Calculated properties

Q: What does r2SCAN meta-GGA give for Sc4GaTeSe2 (P2/m)?
A: The unscreened plasma energy of free electrons is 3.35 eV, the least unscreened plasma energy over polarisations is 2.86 eV, the lowest plasmon is 17.21 eV, the sunlight absorbed by an opaque piece is 56 %, the daylight through a 10 nm film is 44 % and the width of hyperbolic range is 0.00 eV.

Q: What does r2SCAN meta-GGA give for Ca3Co4Si4 (I-43m)?
A: The states at the Fermi level is 0.64 per eV per atom.

Task: estimate the r2SCAN meta-GGA result for Au2La3Zn (#65).
Answer: calculated band gap with spin-orbit coupling 0.00 eV

Task: estimate the r2SCAN meta-GGA result for Am6O12Te (#148).
Answer: electrons per atom (filled shells, Am 6d) 1.1, band centre from the valence band top (filled shells, Am 6d) -4.81 eV, electrons per atom (filled shells, Am 5f) 6.3, band centre from the valence band top (filled shells, Am 5f) -0.89 eV, electrons per atom (filled shells, Te 5s) 0.8 and band centre from the valence band top (filled shells, Te 5s) -11.53 eV

Task: estimate the r2SCAN meta-GGA result for AlZn3 (#47).
Answer: mean Bader basin volume (Zn) 15.4 Å³ and mean Bader basin volume (Al) 13.2 Å³

Task: estimate the r2SCAN meta-GGA result for Rb3Ca2Cl2F5 (I4/mmm).
Answer: formation energy -3.32 eV per atom

Task: estimate the r2SCAN meta-GGA result for BCa2Pt6Zn (#166).
Answer: mean Bader basin volume (Ca) 13.1 Å³, mean Bader basin volume (Pt) 22.2 Å³, mean Bader basin volume (Zn) 12.6 Å³ and mean Bader basin volume (B) 5.2 Å³

Task: estimate the r2SCAN meta-GGA result for RhPdIn2 (P4/mmm).
Answer: field gradient Vzz (Rh) 1.69 ×10²¹ V/m², field gradient's asymmetry (Rh) 0.00, field gradient Vzz (Pd) 1.31 ×10²¹ V/m², field gradient's asymmetry (Pd) 0.00, quadrupole coupling size (Pd) 20.9 MHz and highest NQR line (Pd) 6.27 MHz

Q: What does r2SCAN+rVV10 give for Ba2SrThSe7 (Imm2)?
A: The electron density of states mass is 1.8 m_e, the effective density of conduction states at 300 K is 5.9e+19 per cm³, the distance to the next conduction band is 0.94 eV, the hole mass is 1.2 m_e, the hole density of states mass is 2.2 m_e and the effective density of valence states at 300 K is 8.3e+19 per cm³.

Task: estimate the r2SCAN meta-GGA result for Ir6Rh5Zn (#71).
Answer: interband ε2 (0.5 eV) 255, interband ε2 (0.75 eV) 159, interband ε2 (1 eV) 109, interband ε2 (1.25 eV) 79, interband ε2 (1.5 eV) 58 and interband ε2 (2 eV) 35

Task: estimate the r2SCAN+U result for Ba4Cu5FeO14Y2 (#65).
Answer: formation energy -2.17 eV per atom

Q: What does r2SCAN meta-GGA give for Ho3Rh9Si2Sn3 (#189)?
A: The reflectance (450 nm) is 48 %, the reflectance (550 nm) is 54 %, the reflectance (633 nm) is 54 % and the reflectance (650 nm) is 54 %.

Task: estimate the r2SCAN meta-GGA result for Au3PtSr2Zn4 (#115).
Answer: electrons per atom (filled shells, Pt 5d) 9.5, band centre from the Fermi level (filled shells, Pt 5d) -2.89 eV, electrons per atom (filled shells, Au 5d) 9.8, band centre from the Fermi level (filled shells, Au 5d) -4.94 eV, electrons per atom (filled shells, Zn 3d) 10 and band centre from the Fermi level (filled shells, Zn 3d) -7.48 eV

Q: What does r2SCAN+rVV10 give for Cl6H2Po (#15)?
A: The volume is 24.5 Å³ per atom.

Task: estimate the r2SCAN meta-GGA result for Au4Ga3La2Zn (#115) (remark: metallic, and in good metals electrons carry most of the heat).
Answer: bulk over shear modulus 3.41, longitudinal sound speed 3.62 km/s, transverse sound speed 1.67 km/s, mean sound speed 1.88 km/s, Debye temperature 203 K and minimum lattice thermal conductivity 0.51 W/(m K)

Q: What does r2SCAN meta-GGA give for AlGe3La2Zn4 (#115)?
A: The mean Bader charge (La) is 1.48 e, the mean Bader charge (Zn) is -0.23 e, the mean Bader charge (Al) is 0.58 e and the mean Bader charge (Ge) is -0.88 e.